Cmce BaSiN2(010) on I-42d CuInS2(110)
functional: r²SCAN+rVV10 with HSE06 band edges
valence band offset (BaSiN₂ relative to CuInS₂): 0.442 eV
conduction band offset (BaSiN₂ relative to CuInS₂): 3.39 eV

Sr₃BiN(100) [Pm3̄m] grown on Ba₃GeO(010) [Pnma], fit 2
functional: r²SCAN+rVV10 with HSE06 band edges
valence band offset (Sr₃BiN relative to Ba₃GeO): -0.388 eV
conduction band offset (Sr₃BiN relative to Ba₃GeO): -0.243 eV